Computed values

formula, system, method, remark, peak cross-section of the O K-edge absorption (1st of 4 peaks) [Mb], peak cross-section of the O K-edge absorption (2nd of 4 peaks) [Mb], peak cross-section of the O K-edge absorption (3rd of 4 peaks) [Mb], peak cross-section of the O K-edge absorption (4th of 4 peaks) [Mb]
amorphous InGaZnO₄, "O atom (neighbours Zn at 1.90 Å (which has 3 O), Zn at 1.96 Å (4 O), In at 2.15 Å (6 O), In at 2.35 Å (6 O)), pristine, quenched model 8, 1 eV broadening, energies calibrated against the measured ZnO peak", LAK with a full core hole on r²SCAN geometries, not checked against measurements; a learned potential made the glass, 1.09, 0.72, 0.48, 0.38